Simulation summary

## SiFI on a C54 TiSi₂(131) surface terminated by both Si and Ti atoms (indexed with a < b < c)
rev-vdW-DF2 results
remark: this method missed its lab check; some starts fell apart, so it may be short-lived
formation energy (against HF(g), SiH4(g), HI(g) and H2(g)): -3.78 eV

## an interstitial O2 molecule in amorphous In-Ga-Zn oxide (In:Ga:Zn = 1:4:1), at a site beside a void where it rests at charge 0 as a triplet O2 molecule, with O bonded to no metal, and O bonded to no metal, Fermi level at the conduction band minimum, against O2 gas
HSE06 (relaxed in HSE06) results
remark: a learned potential made the glass; not checked against measurements, and a related check on crystals missed; without dispersion; one site in one model
formation energy (charge 0): 0.90 eV
formation energy (charge -1): -0.08 eV
formation energy (charge -2): -0.77 eV

## gas-phase reaction MoOF4 + SiH3OH → Mo(OSiH3)(OH)F4, second reactant: a molecular model of a lone silanol, in its smallest model; surface modeled: silica
ωB97X-D3(BJ) (ωB97X-V for some structures) results
activation entropy at 298 K and 1 bar (from separated reactants, singlet path): -170.5 J/(mol K)
zero-point contribution to the activation enthalpy (from separated reactants, singlet path): -3.6 kJ/mol

## Ge(100)-2×1 with the dangling bond of every dimer atom saturated by one H, etch step (*Ge)2(*GeH)GeH + H2O(g) → (*Ge)2GeH(OH) + *GeH2 (H2O breaking the Ge-Ge dimer bond), 1.28 nm² surface cell
transition-state theory on HSE06-D3(BJ)//r²SCAN+rVV10 results
remark: r2SCAN+rVV10 missed its lab check on barriers
log10 of the rate of crossing the barrier in s⁻¹ (from the gas at 1 Torr, per free site, 25 °C): -17.2
log10 of the rate of crossing the barrier in s⁻¹ (from the gas at 1 Torr, per free site, 250 °C): -8.4
log10 of the rate of crossing the barrier in s⁻¹ (from the gas at 1 Torr, per free site, 600 °C): -3.6
log10 of the rate constant of crossing the barrier in s⁻¹ (from the adsorbed state, 25 °C): -10.3

## the gas-phase dissociative electron attachment e⁻ + NbO(OMe)3 → Nb(OMe)3 + O⁻
r²SCAN-D4//ωB97X-D3(BJ) results
remark: not checked against measurements
thermochemical threshold energy at 0 K: 6.53 eV

## tetragonal perovskite TiBaO₃, O-site Si (Si_O), site 1b, first coordination shell 2 × Ti, average site–Ti distance 2.05 Å
DD-RSH-CAM results
remark: the perfect host is probably unstable at 0 K; this charge state isn't settled
distance from the Si atom to its nearest neighbour, O (charge +4): 1.62 Å
displacement of the Si atom from the lattice site (charge +4): 1.48 Å
distance from the Si atom to its nearest neighbour, O (charge +2): 1.68 Å
displacement of the Si atom from the lattice site (charge +2): 1.24 Å
distance from the Si atom to its nearest neighbour, O (charge +1): 1.69 Å
displacement of the Si atom from the lattice site (charge +1): 1.13 Å

## SiHN(C(CH₃)(NCH₃))(CH₃) surface species on nickel (111)
RPBE//rev-vdW-DF2 results
remark: the same calculation in rev-vdW-DF2 missed its lab check
formation energy (against CH4(g), NH3(g), SiH4(g) and H2(g)): 4.69 eV

## 2H-WSe₂, W-site P (P_W)
r²SCAN+rVV10 results
unpaired electrons (charge 0): 1
unpaired electrons (charge -1): 0.0
local moment on the P atom (charge 0, in its PAW sphere): 0.01 μB

## α-Al₂O₃ (0001) (hydroxylated, bridging OH: 15.3 nm⁻²), F atom (in F4P; bonded to P; F-P 1.55 Å; one of 2 alike) of reacted PF5 (split into F4HOP (with OH from the slab, with no bond to the surface) and F (on Al)), adsorbed at a surface density of 0.73 × 10¹⁴ per cm²
HSE06 ΔSCF on r²SCAN+rVV10 geometries results
remark: not checked against measurements; other products may be lower
core-level F 1s binding-energy shift (relative to F bonded to P in gaseous PF5, the mean over its unlike such atoms): -2.15 eV

## Mo(111) with adsorbed cyclo-C(CH₂CH₃)CH₂CH₂CH₂CH₂CH
detailed balance with unit sticking on r²SCAN+rVV10//rev-vdW-DF2 results
remark: the same calculation in rev-vdW-DF2 missed its lab check on binding energies
log10 of the desorption rate constant in s⁻¹ (200 °C): -0.9
log10 of the desorption rate constant in s⁻¹ (300 °C): 2.5
log10 of the desorption rate constant in s⁻¹ (400 °C): 4.9

## a free-standing (100) film of 8 cation layers cut from tetragonal (P42/nmc) Hf0.5Zr0.5O2, indexed on a 3.6 × 3.6 × 5.2 Å cell, Hf and Zr in alternate planes, in-plane lattice relaxed, with areas as cut, bare
r²SCAN+rVV10 results
remark: not checked against measurements; the film left that phase as it relaxed, and what it became depends on the search
spacing between cation layers 1 and 2 (counted from the surface, mean of both faces): 1.095 Å
spacing between cation layers 2 and 3 (counted from the surface, mean of both faces): 2.603 Å
spacing between cation layers 3 and 4 (counted from the surface, mean of both faces): 1.221 Å
spacing between cation layers 4 and 5 (counted from the surface, mean of both faces): 2.534 Å

## the aqueous cleavage of the Si-O bond of Si(NH2)3-OSiH3 (a cluster model of silicon oxynitride) by water (helped by H3PO4), 3 further explicit waters, etchant at 1 mol/L, associative path
LC-ωPBE-D3(BJ)/SMD//B3LYP-D4 results
remark: this method missed its lab check
Gibbs energy of the reactant complex relative to the separated reactants (25 °C): -15.7 kJ/mol
Gibbs energy of the first transition state relative to the separated reactants (Si-O forms, 25 °C): 10.4 kJ/mol
Gibbs energy of the first intermediate relative to the separated reactants (adduct, 25 °C): -14.7 kJ/mol
Gibbs energy of the second transition state relative to the separated reactants (H transfer, 25 °C): -5.4 kJ/mol
Gibbs energy of the second intermediate relative to the separated reactants (adduct, 25 °C): -7.2 kJ/mol
Gibbs energy of the third intermediate relative to the separated reactants (adduct, 25 °C): -71.0 kJ/mol

## β-Si₃N₄(0001) surface with 6.0 NH₂ groups and 6.0 NH groups per nm², etch step (*N)2(*NH)SiF + HF(g) → (*N)2SiF2···*NH2 (HF adding across the Si-N back bond (to *NH); biaxially strained by -2%), 1.44 nm² surface cell
r²SCAN+rVV10 results
remark: not checked against measurements
adsorption energy before reaction (negative if bound): -0.52 eV
reaction energy (from the separated reactants to the product): 0.14 eV

## oxidation of the Si–Si bond in the silicon cluster model SiH(OH)₂-SiH₃ by HO₂⁻ in aqueous solution, stepwise oxidative pathway, 1 M etchant, 3 added explicit waters
LC-ωPBE-D3(BJ)/SMD//B3LYP-D4 results
remark: this method missed its lab check; the change with temperature is unreliable
log10 of the Eyring rate per bond in s⁻¹ (80 °C, 1 mol/L of etchant): 5.3

## InGaZnO₄ (amorphous), O atom (bonded to 2 In, 1 Ga and 1 Zn; 3.46 Å from the defect) at interstitial H (charge -1; as H on metal; nearest metals Zn at 1.6 Å, Zn at 1.7 Å, In at 3.2 Å, In at 3.2 Å and Ga at 3.3 Å)
LAK on r²SCAN geometries results
remark: such values missed their lab check; a learned potential made the glass; usually not the lowest form at this charge
quadrupole coupling C_Q of ¹⁷O: -1.60 MHz

## 5-atom W cluster on the bare m-HfO₂(1̄11) surface, lowest-energy 3D or upright configuration
r²SCAN+rVV10 results
shortest W-W distance within the cluster: 2.33 Å
shortest distance to a surface O atom: 2.04 Å
net Bader charge on the cluster: 0.66 e
net Hirshfeld spin moment on the cluster: 0.0 μB
adhesion energy against the free cluster frozen in this shape (positive if bound): 7.83 eV

## hydroxylated monoclinic ZrO2(-111), with 4.5 bridging OH per nm², reaction Mo(CO)6 → MoC6O6* (in which its C bonds to the surface's O), 1.33 nm² cell, gas at 10 Pa
transition-state theory on HSE06-D3(BJ)//r²SCAN+rVV10 results
remark: r2SCAN+rVV10 missed its lab check on sticking probabilities; with estimated vibrations
log10 of the rate constant of the reaction from the adsorbed state in s⁻¹ (250 °C): 4.6

## gas-phase dissociative ionization e⁻ + NEt2 → CH3CH2NCH2 + CH3⁺ + 2 e⁻, parent molecule: diethylaminyl radical
B2GP-PLYP-D3(BJ)//ωB97X-D3(BJ) results
remark: not checked against measurements
thermochemical threshold energy at 0 K: 10.70 eV

## gas-phase reaction Sn(OEt)4 + H2O → Sn(OH)(OEt)3 + EtOH
CCSD(T)//PBE0-D3(BJ) results
remark: not checked against measurements
reaction enthalpy at 298 K: 8.3 kJ/mol

## gas-phase conversion of GeCl₄ to GeCl₃OCHO via protonolysis by HCOOH with release of HCl
PW6B95-D3(BJ)//ωB97X-D3(BJ) results
reaction enthalpy at 298 K: 35.3 kJ/mol

## Si(111), with one H on each top Si atom, etch step (*Si)GeH2Cl → *SiCl + GeH2(g) (GeH2 leaving), 1.15 nm² cell
r²SCAN+rVV10 results
zero-point correction to the reaction energy (to the separated products): -0.15 eV

## missing oxygen atom in amorphous In-Ga oxide with an In-to-Ga atomic ratio of 1:1, structure 7, 180 atoms per cell
HISS + transition-state theory with r²SCAN prefactors results
remark: a learned potential made the glass; not checked against measurements; corrected for the glass's own relaxation
log10 of the defect's diffusivity in cm²/s (at 100 °C, Fermi level at the conduction band minimum, with trapping at charge 0): -24.7
log10 of the defect's diffusivity in cm²/s (at 200 °C, Fermi level at the conduction band minimum, with trapping at charge 0): -19.9
log10 of the defect's diffusivity in cm²/s (at 300 °C, Fermi level at the conduction band minimum, with trapping at charge 0): -16.8
log10 of the defect's diffusivity in cm²/s (at 400 °C, Fermi level at the conduction band minimum, with trapping at charge 0): -14.6

## perovskite SrTiO₃ with 1 Ga substituting for Ti and 1 H interstitial per 8 formula units, most stable of the arrangements considered, mechanically free, symmetry Pm, pseudocubic a, b, c from shortest to longest
r²SCAN+rVV10 results
remark: this method missed its lab check; functionals disagree on whether it's polar; the cell is polar, so this may be a frozen ferroelectric's response; its symmetry isn't settled; omits the quantum motion that keeps real SrTiO3 non-polar
soft-mode frequency along a: 115 cm-1
soft-mode frequency along b: 115 cm-1
soft-mode frequency along c: 17 cm-1
soft-mode share of the ionic permittivity along a: 0.18
soft-mode share of the ionic permittivity along b: 0.26
soft-mode share of the ionic permittivity along c: 0.99

## O₃ on O-precovered Rh(111) (6.0 O/nm²), surface cell area 1.01 nm²
RPBE//rev-vdW-DF2 results
remark: the same calculation in rev-vdW-DF2 missed its lab check on clean surfaces; an adsorbed state may be short-lived; it may split as it lands
adsorption energy (negative if bound): -1.22 eV

## Cu (Fm3̄m, #225), substitutional As on the Cu site at the (111) extrinsic stacking fault
RPBE on r²SCAN geometries results
remark: not checked against measurements
segregation energy (on the site nearest the fault plane, negative if bound): -0.096 eV

## gaseous Ru(C2H4)(CO)2⁺, doublet, cation of: dicarbonyl(ethylene)ruthenium
ωB97X-D3(BJ) results
lowest Hirshfeld spin population on one carbonyl ligand: 0.00
highest Hirshfeld spin population on one carbonyl ligand: 0.01

## alpha-GaN, N-site As (As_N), total spin moment of 1 μB in the +1 charge state and 0 μB in the 0 charge state
HISS + one-dimensional multiphonon theory with HSE06 coupling results
remark: from an extrapolated curve; near or past the s-wave limit, so it only shows fast capture; such values missed their lab check badly, and real capture can be far faster
direct multiphonon capture cross-section at 300 K (hole capture at charge 0): 5.4e-14 cm²

## gas-phase dissociative ionization e⁻ + SiMe3(NEtMe) → SiMe2(NEtMe)⁺ + CH3 + 2 e⁻
ωB97M-V//ωB97X-D3(BJ) results
remark: not checked against measurements
thermochemical threshold energy at 0 K: 9.19 eV

## CuAu-ordered GaAlAs2 (P-4m2), Au on Ga's site, an ordered alloy
HSE06 results
emission width at 300 K (hole capture at charge -2): 0.19 eV

## H_O in a-InZnO (In:Zn = 1:2), +1 charge state, H–Zn and H–In bond lengths 1.68 and 1.96 Å, shortest H···O distance 2.87 Å
r2SCAN results
remark: a learned potential made the glass; this method's wavenumbers just missed their lab check
highest harmonic wavenumber of H: 1348 cm-1
Bader charge of H: -0.46 e

## Ru monomer on W(211)
PBEsol results
distance to the nearest W atom (at its lowest site): 2.40 Å
height above the clean surface's outermost atom (at its lowest site): 1.09 Å
Bader charge (at its lowest site): -0.61 e
magnitude of its Hirshfeld spin moment (at its lowest site): 0.00 μB

## amorphous oxide with a metal composition of In:Ga:Zn = 4:1:1, O atom (bonded to 2 In and 1 Ga; 2.07 Å from the defect) at an O vacancy (charge +2; the missing O was bonded to 3 In and 1 Ga; nearest metals Ga at 2.1 Å, In at 2.5 Å, In at 2.5 Å, In at 2.6 Å and Zn at 2.8 Å)
r2SCAN results
remark: not checked against measurements; a learned potential made the glass; without the cell's charged background, about 0.2 eV higher per unit of positive charge; with the core hole its sign may differ
initial-state O 1s binding-energy shift (relative to its element's mean in the defect-free film): 0.45 eV
initial-state O 1s binding-energy shift (relative to the same atom without the defect): 0.55 eV